Computed values

r2SCAN with hybrid band edges predicts that a 4H-SiC channel with an amorphous AlPO4 dielectric (remark: a learned potential made the glass) has a valence band offset Ev(4H-SiC) − Ev(AlPO4) of 2.50 eV.

r2SCAN with HSE06 band edges predicts that Re/amorphous ZrO2 (remark: a learned potential made the glass; doubtful) has a Schottky barrier to the valence band of 3.61 eV.

r2SCAN+rVV10 gives P21/m TiS3 (10-1) on a Fm-3m CaF2 (111) substrate an interfacial work of separation of 0.313 J/m^2, a minimum atom–atom distance between film and substrate of 2.19 angstrom and a potential step due to the interface dipole of 0.592 eV.

r2SCAN+rVV10 with HSE06 band edges predicts that P63mc CdS (11-20) on I-42d CuBSe2 (110) has a valence band offset Ev(CdS) − Ev(CuBSe2) of -1.13 eV and a conduction band offset Ec(CdS) − Ec(CuBSe2) of -1.29 eV.

r2SCAN+rVV10 predicts that I4/mcm Fe2B(001) on Pm-3m AuZn(100) has an interfacial work of separation of 3.20 J/m^2, a minimum atom–atom distance between film and substrate of 2.22 angstrom and a Φ(Fe2B) − Φ(AuZn) of 0.337 eV.

r2SCAN+rVV10 predicts that P63/mcm Hf5Si3 (10-10) on a Fm-3m Cu (110) substrate, lattice match 2 has an interfacial work of separation of 3.63 J/m^2, a minimum atom–atom distance between film and substrate of 2.45 angstrom and a Φ(Hf5Si3) − Φ(Cu) of -0.428 eV.

r2SCAN+rVV10 predicts that P63/mmc Mg (0001) on a R-3m BaTiF6 (11-20) substrate (remark: this method failed a lab check: work of separation) has an interfacial work of separation of 0.502 J/m^2.

r2SCAN+rVV10 predicts that Cmc21 Cs2S3 (110) on a C2/c ZrMo2O8 (20-1) substrate has an interfacial work of separation of 0.702 J/m^2, a minimum atom–atom distance between film and substrate of 2.49 angstrom and a potential step due to the interface dipole of -2.07 eV.